When the rocksalt LaSb(100) surface (space group #225) is calculated with r2SCAN+rVV10, the work function is 3.91 eV.
We ran DFT (r2SCAN) on the trigonal NiCuSb2(11-21) surface (space group #164) (NSP calculation) and found that its work function is 4.66 eV.
We ran DFT (r2SCAN) on the tetragonal CdIn2GeN4(102) surface (space group #121) and found that its surface energy is 1.62 J/m2.
We ran hybrid DFT (HSE06) on monoclinic NaYMnWO6 (space group #4) and found that its largest atomic moment is 4.17 μB, its magnetisation is 0.00 T and its lead of parallel spins over the best other order is -5 meV per magnetic atom.
We ran HSE06, as a correction to r2SCAN+rVV10 on the tetragonal Mo2O3(AsO4)2(001) surface (space group #85) and found that its ionisation energy by HSE06 is 9.70 eV and its electron affinity by HSE06 at the most stable face is 6.26 eV.
We ran DFT (r2SCAN) on rhombohedral Mg3MoO6 (space group #148) and found that its energy of formation is -2.62 eV/atom.
We ran r2SCAN+rVV10 on the monoclinic CuCrO4(101) surface (space group #14) (remark: about 0.4 eV more on a face of like energy) and found that its semilocal electron affinity is 6.26 eV and its semilocal ionisation energy is 7.08 eV.
When Mg_{Al} in orthorhombic Sr2BiAlS5 (space group #62) is calculated with the study of a defect (r2SCAN+rVV10, against HSE06's band edges, with one trapped carrier's self-interaction removed), the defect's formation energy in mid-gap, under the growth that favours it is 0.63 eV.
When tetragonal Hf2Os3Al2 (space group #139) is calculated with DFT (r2SCAN), the density is 14.81 g/cm³, the energy above competing phases is -26 meV/atom, the cohesive energy is 7.06 eV/atom and the states at Fermi level is 0.03 per eV per atom.
When rhombohedral Hf2GeTe2 (space group #166) is calculated with r2SCAN+D4, the barrier to sliding is 2.99 meV/Å² and the barrier to sliding, at the harder gap if there are two is 2.99 meV/Å².
We ran DFT (r2SCAN) on cubic Y3AsS3 (space group #221) and found that its volume is 25.0 Å³/atom.
When cubic ScTe2 (space group #205) is calculated with r2SCAN+rVV10, the density is 5.61 g/cm³, the energy above competing phases is 188 meV/atom, the cohesive energy is 4.09 eV/atom and the states at Fermi level is 0.98 per eV per atom.
We ran DFT (r2SCAN) on Ba5Ge2Te2 (space group Cmce) and found that its net moment is 0.00 μB/atom.
We ran DFT (r2SCAN) on Mo3Au2Si4 (space group I4/mmm) and found that its shear modulus is 103 GPa and its Young's modulus is 264 GPa.
When orthorhombic NiPt2Si3 (space group #19) is calculated with DFT (r2SCAN), the volume is 14.1 Å³/atom.
When Li3N (space group P63/m) is calculated with DFT (r2SCAN), the density is 1.40 g/cm³, the energy above competing phases is 39 meV/atom and the cohesive energy is 2.79 eV/atom. Experimentally, Li3N (phase not stated) has a density of 1.27 g/cm³ (hexagonal).
We ran DFT (r2SCAN) on trigonal NaTa3N4 (space group #164) and found that its density is 11.56 g/cm³, its energy above competing phases is 175 meV/atom, its cohesive energy is 6.55 eV/atom and its states at Fermi level is 0.04 per eV per atom.
When the rhombohedral Ga2Al7(0001) surface (space group #166) is calculated with DFT (r2SCAN), the work function is 4.24 eV.
We ran PET-OMat corrected by r2SCAN, by classical dynamics on NaMnAlO4 (space group Pmmn) (element: Na, temperature: 600, vacancies: 2) and found that its log10 of Na's tracer diffusion coefficient (or its upper limit) at 600 K with 2% of its sites empty, in dynamics under a potential corrected by DFT is -5.49 cm²/s, its log ionic conductivity of Na (or its upper limit) at 600 K with 2% of its sites empty is -0.60 log₁₀ of S/cm and its activation energy of Na's diffusion with 2% of its sites empty, in dynamics under a potential corrected by DFT is 0.32 eV.
When monoclinic BaCaY2F10 (space group #9) is calculated with r2SCAN+rVV10, the shear modulus is 38 GPa and the Young's modulus is 100 GPa.
We ran DFT (r2SCAN) on hexagonal Zn3N2 (space group #186) and found that its net moment is 0.00 μB/atom.
When Sc5Ge2N4 (space group P4mm) (no spin) is calculated with DFT (r2SCAN), the volume is 14.0 Å³/atom.
We ran DFT (r2SCAN) on hexagonal ScTiN2 (space group #194) and found that its bulk modulus is 244 GPa.
We ran r2SCAN+U on monoclinic SrMn3(P2O7)2 (space group #14) (remark: the magnetic order is undecided) and found that its largest atomic moment is 4.28 μB, its magnetisation is 0.22 T and its lead of parallel spins over the best other order is -3 meV per magnetic atom.